Calculated properties

Calculations on Co2Au2In3Sn in Pmm2 with PBEsol yield a density of states N(E) averaged over approximately E_F ± 0.2 eV of 0.749 states/eV per atom, a spin polarisation of the electronic states near the Fermi level of -36.74 % and a largest on-site spin moment of 0.921 μB. With WC, we obtain for Ba2SrScO6 in Fm-3m a density of states N(E) averaged over approximately E_F ± 0.2 eV of 1.603 states/eV per atom. Calculations on TiCoPtAl in F-43m ([001] axis strained uniaxially by -1.2%) with r²SCAN+rVV10 yield a density of states N(E) averaged over approximately E_F ± 0.2 eV of 0.200 states/eV per atom, a ⟨v_F⟩ of 2.894 10⁵ m/s, a spin polarisation of the electronic states near the Fermi level of 83.60 %, a largest on-site spin moment of 1.680 μB, an energy difference ΔE with respect to the unstrained lattice of 0.996 meV per atom and a uniaxial stress σ (positive in tension) of -1.868 GPa. With HSE06, we obtain for Zr2W2N3 in C2/m (+0.8% uniaxial strain along [100]) a density of states N(E) averaged over approximately E_F ± 0.2 eV of 0.192 states/eV per atom, an energy difference ΔE with respect to the unstrained lattice of 0.778 meV per atom and a uniaxial stress σ (positive in tension) of 2.618 GPa.